DFT results

| Compound | Symmetry | System | Method | Remark | Result |
|---|---|---|---|---|---|
| Rh2CaGe2 | I4/mmm, no. 139 | - | TASK | not checked against measurements | Fermi surface area summed over both spins 16.8 Å⁻²; mean Fermi velocity 7.58 ×10⁵ m/s; density of states at the Fermi level 0.260 states/(eV atom) |
| amorphous WO3 with 4.1 OH per nm² (a model of tungsten's native oxide), carrying the product of O-H* + MoO2Cl2 → O-MoO2Cl* + HCl | - | reaction MoO2Cl* + H2 → MoHO2* + HCl, 1.46 nm² supercell, gas pressure 10 Pa | transition-state theory on r2SCAN+rVV10 | not checked against measurements; a lower path may exist; one patch of a glass that a learned potential made; the precursor's own reaction is doubtful | log10 of the net rate per site in s⁻¹, ignoring competing reactions (150 °C) -13.4; log10 of the net rate per site in s⁻¹, ignoring competing reactions (250 °C) -10.3; log10 of the net rate per site in s⁻¹, ignoring competing reactions (350 °C) -8.3; log10 of the net rate per site in s⁻¹, ignoring competing reactions (450 °C) -6.8 |
| SiO2 layer on the (001) surface of silicon | - | O atom (bonded to 2 Si at 1.61 to 1.63 Å with an angle of 137°; 0.3 Å into the Si from the interface) in a stack | HSE06 ΔSCF | atoms' shifts narrowly missed their lab check; one small model of the interface; includes this model's interface dipole | core-level O 1s binding-energy shift (relative to the mean line inside the amorphous SiO2) -0.99 eV |
| SiOCH, modeled as methylated amorphous SiO2 with 2.8 Si-CH3 and 1.4 OH per nm² | - | reaction O-[C3H9Si]* + SiH2(NEt2)2 → O-SiH2(NEt2)* + [C3H9Si]NEt2 (SiH2(NEt2)2 = bis(diethylamino)silane) at a full inhibitor layer of (dimethylamino)trimethylsilane (bound by SiMe3(NMe2) + H* → SiC3H9* + C2H7N; 0.7 per nm²), 1.45 nm² supercell, gas pressure 10 Pa | transition-state theory on optB88-vdW//r2SCAN+rVV10 | not checked against measurements; an unconfirmed saddle; one patch of a glass that a learned potential made; the slab may have a lower form; with estimated vibrations | log10 of the rate constant of the reaction from the adsorbed state in s⁻¹ (250 °C) -7.2 |
| Ti(N(CH3)2)Cl adsorbed on Al-terminated Al3Ti(110) | - | - | rev-vdW-DF2 | the program warned about an electronic state | Ti-Cl bond length within the adsorbate 2.33 Å |
| In-Ga-Zn oxide (amorphous, 1:1:4 metal atomic ratio) | - | Zn atom (bonded to 4 O at 1.92 to 2.07 Å), sample 4, generated by quenching, no defect introduced | r2SCAN with semicore states | such values missed their lab check; a learned potential made the glass; the sign means little, as η is near 1 | quadrupole coupling C_Q of ⁶⁷Zn -21.2 MHz |
| Si(001)-2×1 surface without adsorbates | - | band of the antisymmetric Si-Cl stretch of Cl bonded to Si (one mode per cell) at the reacting site after the step SiCl2(g) → SiCl2* (at the two atoms of one dimer (bare Si and bare Si)), A_cell = 2.4 nm² | PBEsol | the product may have lower forms | harmonic wavenumber 559 cm-1 |
| CCHC* on CN-precovered Rh(111), 2.0 CN nm⁻² | - | lateral cell area: 1.01 nm² | rev-vdW-DF2 | - | shortest bond from adsorbate C to surface Rh 1.95 Å; C-C bond length within the adsorbate 1.46 Å; C-H bond length within the adsorbate 1.10 Å |
| non-crystalline InGaZnO4 formed by cooling at 270 kelvin per picosecond | - | O atom (bonded to 2 In and 2 Ga; 3.09 Å from the defect) at interstitial H (charge +1; as a hydroxyl; nearest metals Zn at 2.3 Å, In at 2.6 Å, Ga at 2.6 Å, Zn at 2.7 Å and In at 3.0 Å) | HSE06 on r2SCAN geometries | such values missed their lab check; a learned potential made the glass | quadrupole coupling C_Q of ¹⁷O 3.03 MHz |
| In-Ga-Zn oxide (amorphous, 2:2:1 metal atomic ratio) | - | In atom (bonded to 6 O; 3.39 Å from the defect) at interstitial H (charge -1; as H on metal; nearest metals In at 1.9 Å, In at 2.0 Å, Ga at 2.8 Å, Ga at 3.0 Å and In at 3.3 Å) | LAK on r2SCAN geometries | such values missed their lab check, which had only other elements; a learned potential made the glass; usually not the lowest form at this charge; the sign means little, as η is near 1 | quadrupole coupling C_Q of ¹¹⁵In 163 MHz |
| AlIn3As4 | P-43m, no. 215 | N in an interstitial position (N_i), alloy with ordered site occupancies | r2SCAN+rVV10 with HSE06 band edges | a lower state may be missing; a charge may not be stable | lowest stable charge -1 e |
| asymmetric 46.4° grain boundary (12 -11 5)/(16 -3 -5) (Σ29) in bcc W | - | - | PBEsol + spin-orbit coupling + Landauer transport | the same calculation in r2SCAN missed its lab check | specific resistance 1.71 fΩ m²; mean electron reflection probability (incident from the (12 -11 5) grain) 56.6 %; mean electron reflection probability (incident from the (16 -3 -5) grain) 58.3 %; Landauer conductance per area 0.3350 ×10¹⁵ S/m² |
| the reaction Ir(MeCp)(cod)* → Ir(cyclo[C(CH2)CHCHCHCH])(cod)* + H* on Ir(111) precovered with 1.2 (MeCp) per nm² | - | 1.61 nm² cell, cod: 1,5-cyclooctadiene | optB88-vdW//rev-vdW-DF2 | the same calculation in rev-vdW-DF2 missed its lab check on clean surfaces' barriers; any barrier to entering the layer is left out | energy of the transition state relative to the gas-phase reactant -0.36 eV |
| amorphous indium-zinc oxide (1:2 In:Zn) | - | O atom (bonded to 2 In and 2 Zn at 1.97 to 2.20 Å) (the lower in coupling of 2 such), sample 1, generated by quenching, no defect introduced | r²SCAN | such values missed their lab check; a learned potential made the glass | quadrupole coupling C_Q of ¹⁷O 1.26 MHz; field-gradient asymmetry η 0.69 |
| gas-phase reaction MoF3Cl2 → MoF3Cl + Cl | - | - | PBE0-D3(BJ) | - | bond dissociation enthalpy at 298 K 241.1 kJ/mol; reaction entropy at 298 K and 1 bar 140 J/(mol K) |
| gas-phase dissociation GaMe2(NMe3)⁻ → GaMe(NMe3) + CH3⁻ | - | - | ωB97M-V//ωB97X-D3(BJ) | not checked against measurements | dissociation energy at 0 K 2.07 eV |